DFT results

BaLuGaTaN3 (Cmcm) was studied in r2SCAN, where its G equals 45 GPa and its Young modulus equals 116 GPa.
Within r2SCAN+rVV10, ordered Hg0.5Zn0.5BeTe2 (P222_1) is found to have a calculated energy gap of 1.62 eV.
Bi2NiO6 (P4_2/mnm) was studied in HSE06, where its V/N equals 12.4 Å³/atom.
PaRu2In (Fm-3m) was studied in r2SCAN+rVV10, where its density equals 12.47 g/cm^3, its formation energy with respect to competing phases equals 79 meV/atom, its energy of cohesion equals 6.09 eV atom⁻¹ and its Fermi-level density of states equals 0.31 per eV per atom.
The (001) surface of CaGdPt2 (P4/mmm) was studied in r2SCAN, where its γ_surf equals 1.15 J/m^2.
the (021) La23TcO24(O2)12 surface (Pm) was studied in r2SCAN, where its γ_surf equals 0.61 J/m^2.
the (10-14) ordered Hf0.5Ti0.5N surface (R-3m) was studied in r2SCAN, where its γ_surf equals 1.56 J/m^2.
Within HSE06, SiO2 (P-1) is found to have a calculated energy gap of 7.48 eV. In experiments on SiO2 (phase not stated), the band gap is 9.0 eV (indirect).